Calculated properties

ωB97M-V//ωB97X-D3(BJ) predicts that gaseous Rh(OH) (name: hydroxorhodium) (remark: a ground state's spin is unsure) has an energy of the optimised cation relative to the vertically ionised molecule of -0.03 eV.

RPBE//rev-vdW-DF2 predicts that the reaction MoOCl4* → MoOCl3* + Cl* on Si-terminated hexagonal MoSi2(10-11) (remark: it probably has a faster way to split) has an activation energy (E_a) relative to the adsorbed reactant state of 0.10 eV and an E_TS relative to the gas-phase reactant of -1.28 eV.

DFT-PBEsol predicts that rutile TiO2 with 2 Bi for Ti and 1 O vacancy in 12 formula units (lowest arrangement found, stress-free, space group Pm, the ideal rutile cell's axes a ≤ b) (remark: the same calculation in PBEsol on the r2SCAN+rVV10 structure missed its lab check; the rutile cell is partly reconstructed; the rutile cell can't hold a distortion that may lower it) has an ion-clamped dielectric constant in the a direction of 6.41, a clamped-ion permittivity along the b axis of 6.41 and a cc component of the high-frequency dielectric tensor ε_∞ of 7.10.

DFT-r2SCAN gives Cu at the Ir(111)/TaN(0001) coincidence interface with Ta-terminated WC-type TaN (solute coverage 1 atom per 1.02 nm², 16:13 coincidence cell, 13.9° rotation, TaN strained 2.7% and 2.7%) (remark: not checked against measurements; an idealized interface, with no sites tried inside the TaN; the host has moments that may be an artifact; the conductor would break within itself first) an E_seg^FS, solute from a bulk substitutional site in Ir to the TaN fracture surface (negative = binding) of -0.62 eV.

PBE0-D3(BJ)//ωB97X-D3(BJ) gives e + SiO(OH)2 → OH + SiO(OH)+ + 2e (dissociative ionization, gas phase) (remark: not checked against measurements) a 0 K thermochemical threshold energy of 14.48 eV.

transition-state theory on optB88-vdW//r²SCAN+rVV10 predicts that (cyclopentadienyl)tris(dimethylamido)hafnium adsorbed on a full inhibitor layer of CF3COOH (bound by CF3COOH + OH* → C2O2F3* + H2O; 4.2 per nm²) on amorphous HfO2 surface with an OH density of 6.7 nm⁻² (1.19 nm² periodic slab model) (remark: not checked against measurements; one patch of a glass that a learned potential made; with estimated vibrations) has an Arrhenius activation energy E_a,des for desorption of the intact molecule, T = 250 °C of 0.88 eV, a log10 k_des (k_des in s⁻¹) for desorption of the intact molecule at 150 °C of 8.6, a log10 k_des (k_des in s⁻¹) for desorption of the intact molecule at 250 °C of 10.6 and a log10 k_des (k_des in s⁻¹) for desorption of the intact molecule at 350 °C of 12.0.

ωB97M(2) with measured sublimation enthalpies gives the reaction Co(tmeda)Cl2(g) + H2(g) → Co(s) + tmeda(g) + 2 HCl(g) (tmeda: tetramethylethylenediamine) (remark: the same calculation in ωB97M-V missed its lab check) a Δ_rH(298 K) of 1.55 eV.

HSE06 (relaxed in HSE06) predicts that an intact O2 molecule in the interstitial space of amorphous In–Ga–Zn oxide (In/Ga/Zn = 2/1/2) (adjacent to a void, where the 0 charge state is a spin-triplet O2 molecule with one O coordinated to no cation and the other to Zn at 2.32 Å, Fermi energy at the conduction band edge, with respect to gaseous O2) (remark: a learned potential made the glass; not checked against measurements, and a related check on crystals missed; without dispersion; one site in one model) has a charged-state formation energy (q = 0) of 1.40 eV and a charged-state formation energy (q = -2) of 0.07 eV.

rev-vdW-DF2//r²SCAN+rVV10 predicts that the reaction N-H* + HfCp(NMe2)3 → N-Hf(C5H5)(NMe2)2* + HNMe2 (HfCp(NMe2)3 = (cyclopentadienyl)tris(dimethylamido)hafnium) on AlN(0001), with NH2 on three in four of the top Al atoms and NH3 on the rest (1.00 nm² cell) (remark: r2SCAN+rVV10 missed its lab check on barriers; the polar slab has an unscreened field; the product isn't quite the equation's) has an activation barrier from the adsorbed state of 2.21 eV and a transition-state level, with the zero of energy at the separated reactants of 1.54 eV.

transition-state theory on ωB97M(2)//PBE0-D3(BJ) predicts that the gas-phase reaction SiF3(OMe) → SiHF3 + HCHO (remark: not checked against measurements) has a log10 k∞ (s⁻¹) at 200 °C of -25.1, a log10 k∞ (s⁻¹) at 300 °C of -18.5 and a log10 k∞ (s⁻¹) at 400 °C of -13.8.

CCSD(T)//ωB97X-D3(BJ) predicts that the gas-phase dissociation Hf(SiH3)4 → Hf(SiH3)3 + SiH3 (remark: not checked against measurements) has a BDE at 0 K of 2.62 eV.

rev-vdW-DF2 gives an ordered monolayer of the phosphonic acid C11H25O3P (R-PO(OH)2 → RPO3H* + ½ H2, R = undecyl) on (110) face of bare molybdenum (molecular coverage 3.58 nm⁻², 1 per periodic cell) (remark: not checked against measurements) a reaction energy per molecule relative to the uncoated surface and gas-phase molecules (negative = favorable) of -3.42 eV, a reaction energy per unit area relative to the uncoated surface and gas-phase molecules (negative = favorable) of -12.2 eV/nm² and a surface work function prior to functionalisation of 4.86 eV.